Crystal & System & Functional & Remark & Result \\
\hline
OH decomposition (OH* → H* + O*) over I-modified Ru(0001) with 5.9 I adatoms per nm² & 1.02 nm² of surface per periodic cell & optB88-vdW//rev-vdW-DF2 & the same calculation in rev-vdW-DF2 missed its lab check on clean surfaces' barriers & ETS − EIS, with the adsorbed reactant as initial state 1.31 eV; reverse activation barrier from the separately adsorbed products 1.48 eV; transition-state destabilisation relative to the clean surface, both energies referenced to the gas (positive = less stable) 0.70 eV \\
dissociation of adsorbed cyclo[CH2CHCHCHCHCH] into adsorbed C6H6 and H on the Mo(110) surface & - & r²SCAN+rVV10//rev-vdW-DF2 & the same calculation in rev-vdW-DF2 missed its lab check & ETS − EIS, with the adsorbed reactant as initial state 0.12 eV \\
CHCHCHCHC* → CHCHCHC* + CH* on Rh(111) & - & rev-vdW-DF2 & this method missed its lab check & ETS − EIS, with the adsorbed reactant as initial state 1.15 eV \\
the reaction Al(CH3)Cl2* → AlCl2* + CH3* on Al/Sc-terminated Al3Sc(111) & - & optB88-vdW//rev-vdW-DF2 & the same calculation in rev-vdW-DF2 missed its lab check & ETS − EIS, with the adsorbed reactant as initial state 0.82 eV; saddle-point energy with respect to the gaseous reactant -0.91 eV \\
the reaction star-C4* → CCC* + C* on Al/Ir-terminated IrAl(110) & star-C4: three bare carbon atoms around a fourth & optB88-vdW//rev-vdW-DF2 & the same calculation in rev-vdW-DF2 missed its lab check & ETS − EIS, with the adsorbed reactant as initial state 0.71 eV \\
reaction Ti(N(CH3)2)2(NH2)(Cp)* → Ti(N(CH3)2)(NH2)(Cp)* + N(CH3)2* on N/Ti-terminated TiN(100) & - & r²SCAN+rVV10//rev-vdW-DF2 & the same calculation in rev-vdW-DF2 missed its lab check; the barrier may be too low, as DFT didn't follow the whole path & ETS − EIS, with the adsorbed reactant as initial state 0.43 eV \\
reaction Al(CH3CH(CH2)CH3)I2* → AlI2* + CH3CH(CH2)CH3* on Al-terminated θ-CuAl2(001) & - & optB88-vdW//rev-vdW-DF2 & the same calculation in rev-vdW-DF2 missed its lab check & ETS − EIS, with the adsorbed reactant as initial state 0.96 eV; saddle-point energy with respect to the gaseous reactant -1.28 eV \\
the reaction Ti(CH3)2Cl2* → Ti(CH3)Cl2* + CH3* on Al-terminated γ-TiAl(110) & - & RPBE//rev-vdW-DF2 & may include the slab's own magnetism & ETS − EIS, with the adsorbed reactant as initial state 0.64 eV \\